[r2SCAN+rVV10] Ba4Bi2O (space group I4mm, #107): formation energy per atom = -1.73 eV atom⁻¹
[r2SCAN with HSE06 band edges] AgAl on amorphous Al2O3 (remark: a learned potential made the glass; doubtful): p-type Schottky barrier = 4.63 eV